First-principles data

compound	case	functional	remark	energy of the 0/-1 transition level relative to the valence-band edge of GaN [eV]
a Ga dangling bond (backed by three N) with added Br near the interface of SiO2 on the polar faces of GaN	0.7 Å into the GaN from interface 1, the Ga face, (0001), of GaN against SiO2	HISS	one site in one model; one charge is only metastable; a lower structure may be missing; the passivant doesn't stay bonded at the defect; the defect moves or rebonds away from this site; the same calculation in HSE06 missed its lab check	4.12